{"compound": "orthorhombic (Pca2_1) Hf0.5Zr0.5O2(001) ferroelectric capacitor with Ti-terminated TiN(111) electrodes at zero bias", "system": "8 cation planes thick, ordered alloy, rock-salt TiN strained to fit the film, abrupt single-domain model, polarization counted from cubic fluorite, with Ta in place of all the outermost cations and 1/2 O added for each outermost cation at its top interface, polarized toward the top interface, at the interface that the polarization points away from", "method": "r2SCAN+rVV10", "remark": "not checked against measurements", "N_contacts/A for Hf(film)–Ti(electrode) [per nm²]": 13.9, "minimum distance between Hf in the film and Ti in the electrode [Å]": 2.94, "interatomic distance averaged over Hf(film)···Ti(electrode) contacts [Å]": 3.47}